Calculated properties

Zr3As (P42/n) by r2SCAN meta-GGA => nearest neighbours (Zr–As) 2.75 Å
Ce8CN3Cl4 (R-3m) by r2SCAN meta-GGA => nearest neighbours (Ce–N) 2.51 Å, nearest neighbours (Ce–C) 2.55 Å, nearest neighbours (Ce–Cl) 3.04 Å
V6CoSn (Pm-3) by r2SCAN meta-GGA => nearest neighbours (V–V) 2.25 Å, nearest neighbours (V–Co) 2.65 Å, nearest neighbours (V–Sn) 2.72 Å
MnFe(PO4)2 (P2_1/m) by r²SCAN+U => nearest neighbours (P–O) 1.51 Å, nearest neighbours (Mn–O) 1.85 Å, nearest neighbours (Fe–O) 1.94 Å
cesium dihydrogen phosphate (P2_1/m) by r2SCAN meta-GGA => nearest neighbours (H–O) 1.00 Å, nearest neighbours (P–O) 1.50 Å, nearest neighbours (Cs–O) 3.14 Å
CsTlVCl6 (C2) by r²SCAN+U+rVV10 => nearest neighbours (V–Cl) 2.30 Å, nearest neighbours (Tl–Cl) 3.04 Å, nearest neighbours (Cs–Cl) 3.34 Å
Ba2RhPt3Sb4 (P-4m2) by r2SCAN meta-GGA => nearest neighbours (Pt–Sb) 2.70 Å, nearest neighbours (Rh–Sb) 2.70 Å, nearest neighbours (Ba–Rh) 3.54 Å
Mg8Ni2In (C2/m) by r2SCAN meta-GGA => nearest neighbours (Mg–Ni) 2.54 Å, nearest neighbours (Mg–In) 3.00 Å
NiInTe2 (I-42d) by r²SCAN+rVV10 => nearest neighbours (Ni–Te) 2.48 Å, nearest neighbours (In–Te) 2.84 Å
Ca2AgAl3 (P6_3/mmc) by r2SCAN meta-GGA => nearest neighbours (Ag–Al) 2.81 Å, nearest neighbours (Ca–Al) 3.27 Å
Al3Si (Pm-3m) by r2SCAN meta-GGA => nearest neighbours (Al–Al) 2.79 Å, nearest neighbours (Al–Si) 2.79 Å
LaPd3Ga (Imma) by r2SCAN meta-GGA => nearest neighbours (Pd–Ga) 2.51 Å, nearest neighbours (La–Pd) 3.10 Å